Formula  System  Theory  Remark  BE(Co 2p3/2) relative to the Fermi edge with single-line experimental calibration [eV]
bare Co(0001)  surface Co atom (bonded to 9 Co, and to W of the adsorbate; 0.1 Å below the adsorbate-free surface's top heavy atom) beside the adsorbed product of the step WF6 → WF5* + F*, coverage 1.19 per nm²  PBEsol ΔSCF on r²SCAN+rVV10 geometries  its lab check passed, but had no case like this; its calibration, in a metal, may not carry over; the product may have lower forms; about the mean of a spin-split line  778.63